compound	symmetry	case	theory	remark	result	measured
ZnSeO3	Pnma	Bi substituting for Zn, 1 in 8	r²SCAN+D3(BJ)	-	net spin moment of the cell 1 μB; largest spin moment on one atom 0.169 μB	-
WPt5	R32	neutral Pt vacancy (next to 9 Pt and 3 W), 24-atom cell	r²SCAN	-	mean outward shift of the defect site's first shell of neighbours -0.059 Å; largest shift of a host atom 0.124 Å	-
AgCl	#136	-	OFR2	doubtful: it includes the strain energy of another functional's geometry	formation energy -0.5 eV/atom	AgCl (cubic, Fm-3m): formation enthalpy -127 kJ/mol (298 K)
(0001) Mg3BN3 surface	#176	6.7-Å-thick slab	GGA-PBEsol	-	electron affinity 3.0 eV	-